Simulation summary

HSE06 on r²SCAN+rVV10 geometries predicts that HfO2:(Y,Ta) in the polar Pca2₁ phase, on 6.25% and 6.25% of cation sites respectively (on a (001) polar-phase template at -2% epitaxial strain, in its own energetically favored orientation, one Hf28Y2Ta2O64 quasirandom configuration) (remark: not checked against measurements) has an offset of the highest occupied level from that of the polar Pca2_1 film, aligned at the anions of -0.05 eV and a CBM position referenced to the CBM of the polar Pca21 film, using anion alignment of -0.07 eV.

HSE06-D3(BJ) on r²SCAN+rVV10 geometries gives one B atom on a free-standing h-BN sheet one atomic layer thick with a hole made by removing one six-membered ring, its 6 edge atoms each bearing a single H (remark: r2SCAN+rVV10 missed the one such barrier measured; bonds of the sheet break open; changing places with one of the sheet's atoms may be far easier; partly strain, at r2SCAN+rVV10's lattice constant) a transition-state energy ETS for penetration (isolated-atom reference) of 0.00 eV and a penetration TS energy referenced to an adatom on the defect-free sheet of 0.59 eV.

HSE gives an O vacancy in the interfacial region between Al2O3 and the In-terminated InAs(001) substrate (3.2 Å into the amorphous Al2O3 from interface 2, the lower cation-terminated (001) face of InAs against Al2O3, at a site bonded to 3 Al) (remark: one site in one model; one charge is only metastable; includes a wider rearrangement of the stack; a nearby site is lower; a lower state of another sort isn't counted; a lower structure may be missing; this method missed its lab check; includes rebonding) an offset ΔQ of the potential energy minima in the configuration coordinate diagram, +2/+1 of 20.6 amu^½ Å.

r²SCAN ΔSCF gives Nb on Zr's site next to Sc on Zr's site in monoclinic ZrO2 (P21/c) (charge 0, atom: Nb with 7 O at 1.88 to 2.31 Å, part of the defect) (remark: such values missed their lab check, which had only other elements) a ΔEB(Nb 3d) relative to Nb_Zr (q = +1) of -0.24 eV, an initial-state contribution to the Nb 3d core-level shift relative to substitutional Nb on the Zr site in charge state +1 of -0.27 eV and a final-state screening term in ΔEB(Nb 3d) relative to Nb_Zr(q = +1) of 0.03 eV.